Q: What does r²SCAN give for TaNbGaC (space group P63mc)?
A: The G is 118 GPa, the modulus of elasticity in tension is 296 GPa, the negative ratio of transverse to axial strain is 0.25, the ρ is 10.3 g cm⁻³, the bulk modulus −V(∂P/∂V) is 199 GPa and the universal anisotropy is 0.30.

Q: What does r²SCAN give for Nb3Ir4Zn (space group P4/mmm)?
A: The G is 98.8 GPa, the modulus of elasticity in tension is 263 GPa, the negative ratio of transverse to axial strain is 0.33, the ρ is 15.1 g cm⁻³, the bulk modulus −V(∂P/∂V) is 257 GPa and the universal anisotropy is 0.34.

Q: What does r2SCAN+rVV10 give for Ag3VSe3S (space group R3m, rhombohedral)?
A: The G is 8.1 GPa, the modulus of elasticity in tension is 21.9 GPa, the negative ratio of transverse to axial strain is 0.35, the ρ is 4.86 g cm⁻³, the bulk modulus −V(∂P/∂V) is 24.5 GPa and the universal anisotropy is 2.2.

Task: estimate the r²SCAN result for Nb7Mo5 (space group Cmmm).
Answer: G 66.2 GPa, modulus of elasticity in tension 180 GPa, negative ratio of transverse to axial strain 0.36, ρ 9.26 g cm⁻³, bulk modulus −V(∂P/∂V) 212 GPa and universal anisotropy 0.82